First-principles data

According to PBEsol, the 8-formula-unit SrTiO3 perovskite supercell with 1 Sn substituted for Ti (stress-free, space group R3, pseudocubic axes a ≤ b ≤ c, single domain at 0 K and fixed strain) (remark: the same calculation in r2SCAN+rVV10 missed its lab check; the cell is polar, so this may be a frozen ferroelectric's response; omits the quantum motion that keeps real SrTiO3 non-polar) has a lowest principal static permittivity of 94.0, a middle principal static permittivity of 129 and a highest principal static permittivity of 129.
According to PBEsol, TiO2 (rutile phase, 8-f.u. supercell, 1 Ti replaced with Ge) ((101)-oriented film fully strained on IrO2, P-1 symmetry, axes of the ideal rutile cell, monodomain at 0 K and fixed strain) (remark: the same calculation in r2SCAN+rVV10 missed its lab check; undoped rutile TiO2 comes out much too soft) has a lowest principal static permittivity of 99.5, a middle principal static permittivity of 153 and a highest principal static permittivity of 184.
According to r²SCAN+rVV10 with PBEsol's Born charges and ε∞, the perovskite phase of BaSnO3 ((110) film at -2% biaxial strain, space group Cmmm, pseudocubic axes a ≤ b, single domain at 0 K and fixed strain) (remark: not checked against measurements; functionals give different space groups) has a lowest principal static permittivity of 15.6, a middle principal static permittivity of 16.9 and a highest principal static permittivity of 18.9.
At the r²SCAN+rVV10 with PBEsol's Born charges and ε∞ level, the 4-formula-unit SrTiO3 perovskite supercell with 3 Ba substituted for Sr (lowest arrangement found, (001) film at 0% biaxial strain, space group Pm, pseudocubic axes a ≤ b, single domain at 0 K and fixed strain) (remark: this method missed its lab check; functionals disagree over twofold along one direction; for one orientation of the dopants; the cell is polar, so this may be a frozen ferroelectric's response; omits the quantum motion that keeps real SrTiO3 non-polar) shows a lowest principal static permittivity of 40.1, a middle principal static permittivity of 84.2 and a highest principal static permittivity of 86.6.
At the r²SCAN+rVV10 with PBEsol's Born charges and ε∞ level, rutile TiO2 with 1 Ti replaced by Be and 2 by Sb in a supercell of 8 formula units (lowest-energy configuration found, relaxed to zero stress, space group P1, ideal rutile axes with a ≤ b, single domain at 0 K and constant strain) (remark: this method missed its lab check; the rutile cell is partly reconstructed; the cell is polar, so this may be a frozen ferroelectric's response; undoped rutile TiO2 comes out much too soft) shows a lowest principal static permittivity of 23.3, a middle principal static permittivity of 37.2 and a highest principal static permittivity of 48.6.
According to r²SCAN+rVV10 with PBEsol's Born charges and ε∞, the perovskite phase of SrSnO3 (stress-free Pnma structure, pseudocubic axes a ≤ b ≤ c, single domain, 0 K, constant strain) has a lowest principal static permittivity of 14.7, a middle principal static permittivity of 16.3 and a highest principal static permittivity of 17.1.
According to r²SCAN+rVV10 with PBEsol's Born charges and ε∞, a coherent rutile TiO2/ZrO2 multilayer with periodic (001) stacking (7 and 1 cation planes in turn, stress-free, space group Pmna, the ideal rutile cell's axes a ≤ b, single domain at 0 K and fixed strain) (remark: this method missed its lab check; undoped rutile TiO2 comes out much too soft) has a lowest principal static permittivity of 149, a middle principal static permittivity of 155 and a highest principal static permittivity of 269.
At the LDA level, rutile TiO2 with 1 Mg for Ti and 1 O vacancy in 8 formula units (lowest arrangement found, (110) film at +2% biaxial strain, space group P1, the ideal rutile cell's axes a ≤ b, single domain at 0 K and fixed strain) (remark: the same calculation in r2SCAN+rVV10 missed its lab check; for one orientation of the dopants; the cell is polar, so this may be a frozen ferroelectric's response; undoped rutile TiO2 comes out much too soft) shows a lowest principal static permittivity of 45.5, a middle principal static permittivity of 63.2 and a highest principal static permittivity of 610.
According to PBEsol, the 8-formula-unit anatase TiO2 cell containing 1 substitutional Gd_Ti and 1 interstitial H_i (most stable of the configurations tested, unstressed P1 structure, axes as in ideal anatase with a ≤ b, single-domain constant-strain values at 0 K) (remark: the same calculation in r2SCAN+rVV10 missed its lab check; the cell is polar, so this may be a frozen ferroelectric's response) has a lowest principal static permittivity of 25.3, a middle principal static permittivity of 40.4 and a highest principal static permittivity of 77.0.
According to LDA, rutile TiO2 with 1 Al for Ti and 1 Ta for Ti in 8 formula units (lowest arrangement found, (110) film clamped to the lattice of RuO2, space group Cm, the ideal rutile cell's axes a ≤ b, single domain at 0 K and fixed strain) (remark: the same calculation in r2SCAN+rVV10 missed its lab check; for one orientation of the dopants; the cell is polar, so this may be a frozen ferroelectric's response; undoped rutile TiO2 comes out much too soft) has a lowest principal static permittivity of 91.2, a middle principal static permittivity of 109 and a highest principal static permittivity of 156.
According to r²SCAN+rVV10 with PBEsol's Born charges and ε∞, the perovskite phase of BaZrO3 (epitaxial (001) film at 0% misfit strain, I4/mcm symmetry, apc ≤ bpc, single-domain state at 0 K, strain held fixed) (remark: not checked against measurements; its symmetry isn't settled) has a lowest principal static permittivity of 48.3, a middle principal static permittivity of 49.2 and a highest principal static permittivity of 49.2.
At the r²SCAN+rVV10 with PBEsol's Born charges and ε∞ level, a rutile cell of 8 TiO2 formula units with substitution of 1 Mg for Ti and 2 F for O (lowest arrangement found, stress-free, space group C2/m, the ideal rutile cell's axes a ≤ b, single domain at 0 K and fixed strain) (remark: this method missed its lab check; functionals disagree over twofold along one direction; undoped rutile TiO2 comes out much too soft) shows a lowest principal static permittivity of 42.5, a middle principal static permittivity of 100 and a highest principal static permittivity of 193.